DFT-r2SCAN gives ordered In₀.₅Ga₀.₅O (R3̄m) a ⟨q_Bader⟩(In) of 0.66 e, a ⟨q_Bader⟩(Ga) of 1.98 e and a ⟨q_Bader⟩(O) of -1.32 e.
DFT-r2SCAN gives CuZn₃Al₁₂ (P4/mmm) a ⟨q_Bader⟩(Cu) of -0.93 e, a ⟨q_Bader⟩(Zn) of -0.63 e and a ⟨q_Bader⟩(Al) of 0.23 e.
DFT-r2SCAN gives Sr₂ZrO₄ (Pbam) a ⟨q_Bader⟩(Sr) of 1.57 e, a ⟨q_Bader⟩(Zr) of 2.62 e and a ⟨q_Bader⟩(O) of -1.44 e.
r2SCAN+U predicts that CaMnO3 (Pnma) has a ⟨q_Bader⟩(Ca) of 1.60 e, a ⟨q_Bader⟩(Mn) of 2.02 e and a ⟨q_Bader⟩(O) of -1.21 e.
r2SCAN+rVV10 predicts that C₁₀H₁₉NO₆ (P1) has a ⟨q_Bader⟩(C) of 0.51 e, a ⟨q_Bader⟩(H) of 0.16 e, a ⟨q_Bader⟩(O) of -1.16 e and a ⟨q_Bader⟩(N) of -1.11 e.
DFT-r2SCAN gives LaAu₄Al₈Ge (I4/mmm) a ⟨q_Bader⟩(La) of 1.53 e, a ⟨q_Bader⟩(Au) of -3.52 e, a ⟨q_Bader⟩(Al) of 1.80 e and a ⟨q_Bader⟩(Ge) of -1.91 e.
r2SCAN+rVV10 predicts that Hg₂SiF₆ (P1̄) has a ⟨q_Bader⟩(Hg) of 0.81 e, a ⟨q_Bader⟩(Si) of 3.41 e and a ⟨q_Bader⟩(F) of -0.84 e.
r2SCAN+U gives BaNi2F8 (C2) a ⟨q_Bader⟩(Ba) of 1.78 e, a ⟨q_Bader⟩(Ni) of 1.75 e and a ⟨q_Bader⟩(F) of -0.66 e.
DFT-r2SCAN predicts that Y3RuCu (Pmmn) has a ⟨q_Bader⟩(Y) of 1.34 e, a ⟨q_Bader⟩(Ru) of -2.45 e and a ⟨q_Bader⟩(Cu) of -1.58 e.
DFT-r2SCAN gives Zr₆CO₂ (P3̄1m) a ⟨q_Bader⟩(Zr) of 0.89 e, a ⟨q_Bader⟩(C) of -2.32 e and a ⟨q_Bader⟩(O) of -1.51 e.
DFT-r2SCAN gives SrHf₂S₄ (Cmcm) a ⟨q_Bader⟩(Sr) of 1.53 e, a ⟨q_Bader⟩(Hf) of 1.99 e and a ⟨q_Bader⟩(S) of -1.38 e.
r2SCAN+U predicts that K₂U₃TaO₁₂ (C2/m) has a ⟨q_Bader⟩(K) of 0.91 e, a ⟨q_Bader⟩(U) of 3.01 e, a ⟨q_Bader⟩(Ta) of 3.06 e and a ⟨q_Bader⟩(O) of -1.16 e.
DFT-r2SCAN gives MgIrSn (P4/nmm) a ⟨q_Bader⟩(Mg) of 1.59 e, a ⟨q_Bader⟩(Ir) of -1.47 e and a ⟨q_Bader⟩(Sn) of -0.12 e.
r2SCAN+U gives Mg₂TiTa₂O₈ (C2/c) a ⟨q_Bader⟩(Mg) of 1.76 e, a ⟨q_Bader⟩(Ti) of 1.70 e, a ⟨q_Bader⟩(Ta) of 2.96 e and a ⟨q_Bader⟩(O) of -1.39 e.
r2SCAN+rVV10 gives TlZnInSe₃ (P2₁/m) a ⟨q_Bader⟩(Tl) of 0.61 e, a ⟨q_Bader⟩(Zn) of 0.77 e, a ⟨q_Bader⟩(In) of 1.22 e and a ⟨q_Bader⟩(Se) of -0.87 e.
r2SCAN+rVV10 gives C₃₄H₂₄F₆MnN₄O₈ (P1̄) a ⟨q_Bader⟩(N) of -1.33 e, a ⟨q_Bader⟩(H) of 0.23 e, a ⟨q_Bader⟩(Mn) of 1.57 e, a ⟨q_Bader⟩(C) of 0.37 e, a ⟨q_Bader⟩(O) of -1.26 e and a ⟨q_Bader⟩(F) of -0.68 e.
DFT-r2SCAN gives Mo2RuAl (Immm) a ⟨q_Bader⟩(Mo) of -0.01 e, a ⟨q_Bader⟩(Ru) of -1.67 e and a ⟨q_Bader⟩(Al) of 1.68 e.
r2SCAN+rVV10 predicts that Cs2HoTmSe4 (P2/m) has a ⟨q_Bader⟩(Cs) of 0.77 e, a ⟨q_Bader⟩(Ho) of 1.91 e, a ⟨q_Bader⟩(Tm) of 1.92 e and a ⟨q_Bader⟩(Se) of -1.34 e.
DFT-r2SCAN gives CePd₅Ge₃ (Pnma) a ⟨q_Bader⟩(Ce) of 1.58 e, a ⟨q_Bader⟩(Pd) of -0.41 e and a ⟨q_Bader⟩(Ge) of 0.15 e.
DFT-r2SCAN predicts that Cu3O2(BO3) (P21/c) has a ⟨q_Bader⟩(Cu) of 1.26 e, a ⟨q_Bader⟩(B) of 2.41 e and a ⟨q_Bader⟩(O) of -1.24 e.
DFT-r2SCAN gives Ca₇Pt₂Ag₂ (Imm2) a ⟨q_Bader⟩(Ca) of 1.27 e, a ⟨q_Bader⟩(Pt) of -2.62 e and a ⟨q_Bader⟩(Ag) of -1.83 e.
r2SCAN+rVV10 gives AsI₃ (R3̄) a ⟨q_Bader⟩(As) of 0.63 e and a ⟨q_Bader⟩(I) of -0.21 e.
r2SCAN+rVV10 predicts that C₁₆H₁₈BrNO₄ (P2₁) has a ⟨q_Bader⟩(C) of 0.14 e, a ⟨q_Bader⟩(H) of 0.06 e, a ⟨q_Bader⟩(O) of -0.85 e, a ⟨q_Bader⟩(N) of 0.36 e and a ⟨q_Bader⟩(Br) of -0.12 e.
DFT-r2SCAN gives Sc2RhIr (Fm-3m) a ⟨q_Bader⟩(Sc) of 1.61 e, a ⟨q_Bader⟩(Rh) of -1.28 e and a ⟨q_Bader⟩(Ir) of -1.94 e.